With AM05, we obtain for TaPtAl2 in Cmmm, orthorhombic a density of states within about 0.4 eV of the Fermi level of 0.438 states/eV per atom. With rSCAN, we obtain for SrLa2InN in P4/mmm, tetragonal a density of states within about 0.4 eV of the Fermi level of 0.523 states/eV per atom. With PBEsol, we obtain for BaAuSnGe2 in I4mm, tetragonal a density of states within about 0.4 eV of the Fermi level of 0.296 states/eV per atom, a highest zone-centre vibration of the computed cell of 178.4 cm⁻¹ and an energy of mixing from BaAuSn3 and BaAuGe3 in the I4mm structure of 14.69 meV/atom. With AM05, we obtain for Ta5Al in Cmmm, orthorhombic a density of states within about 0.4 eV of the Fermi level of 0.962 states/eV per atom. Calculations on TaMo3Se7Te in P3m1 (at 1.5 GPa) with rSCAN yield a density of states within about 0.4 eV of the Fermi level of 0.219 states/eV per atom. Calculations on MgHfP2 in R-3m, rhombohedral with optB88-vdW yield a density of states within about 0.4 eV of the Fermi level of 0.168 states/eV per atom. With LDA (VWN), we obtain for Sc6Ni2PdZn3 in Cmmm, orthorhombic a density of states within about 0.4 eV of the Fermi level of 0.742 states/eV per atom. With LDA, we obtain for Nb2Au3 in Fmmm, orthorhombic a density of states within about 0.4 eV of the Fermi level of 0.747 states/eV per atom. Calculations on Ag10PtAu in Fmmm, orthorhombic (+3% biaxial strain in the (100) plane, other dimensions held) with r²SCAN yield a density of states within about 0.4 eV of the Fermi level of 0.275 states/eV per atom, an energy relative to the unstrained cell of 21.98 meV/atom and a mean in-plane stress, positive in tension of 6.311 GPa. Calculations on TiV2Co6Sn3 in Immm (at 4 GPa) with PBEsol yield a density of states within about 0.4 eV of the Fermi level of 0.960 states/eV per atom, a spin polarisation near the Fermi level of 9.87 % and a largest spin moment on one atom of 1.025 μB. Calculations on TaV4 in I4/m with vdW-DF-cx yield a density of states within about 0.4 eV of the Fermi level of 1.585 states/eV per atom. With r²SCAN, we obtain for LaY3Sc4Sb4 in I4mm, tetragonal a density of states within about 0.4 eV of the Fermi level of 0.825 states/eV per atom, a highest zone-centre vibration of the computed cell of 251.4 cm⁻¹ and an energy of mixing from YScSb and LaScSb in the P4/nmm structure of 15.05 meV/atom. With MS-PBEl, we obtain for W8AlC3 in P422 a density of states within about 0.4 eV of the Fermi level of 0.498 states/eV per atom. Calculations on LaAu2Cd2 in Fmmm, orthorhombic with r2SCAN+D3(BJ)-ATM yield a density of states within about 0.4 eV of the Fermi level of 0.491 states/eV per atom. Calculations on TaNbW2Mo8 in P-1, triclinic (+2.4% biaxial strain in the (100) plane, other dimensions held) with r²SCAN yield a density of states within about 0.4 eV of the Fermi level of 0.483 states/eV per atom, an energy relative to the unstrained cell of 33.23 meV/atom and a mean in-plane stress, positive in tension of 13.07 GPa. With vdW-DF-cx, we obtain for Sr2Ag6AlGa3 in P-6m2, hexagonal (remark: doubtful) a density of states within about 0.4 eV of the Fermi level of 0.427 states/eV per atom.